DFT results

HSE06-D3(BJ)//r2SCAN+rVV10 run on β-Si3N4(0001) (clean surface), etch step CF3I(g) → CF2 (on 1 N) + F (on 1 Si) + I (on 1 Si) (CF3I breaking its C-I bond), periodic slab with a lateral area of 1.50 nm² (remark: the surface is metastable, as it has a lower form) finished: calculated energy gap Eg of the thin slab with its surface states prior to the reaction = 3.77 eV, E_HOMO − E_vac of the slab before reaction = -6.76 eV, position of the slab's lowest empty level prior to reaction, with the vacuum level set to zero = -2.99 eV, calculated thin-slab band gap including surface states at the transition state = 1.34 eV, calculated band gap of the thin slab with adsorbed products, including surface states = 3.22 eV
RPBE on rescaled r2SCAN geometries run on copper dialuminide (I4/mcm), free-standing [110] nanowire (d = 1.35 nm), 84 atoms per unit cell, composition Al56Cu28, T = 300 K, transport along the wire axis (remark: not checked against measurements; the k-mesh may miscount a channel) finished: ballistic Landauer conductance = 8.68 G₀, specific ballistic conductance Gb/A = 0.454 ×10¹⁵ S/m², (G_bal/A)/(G_bal/A)_bulk = 0.515, σ/σ_bulk in the constant relaxation time approximation with τ = τ_bulk = 0.207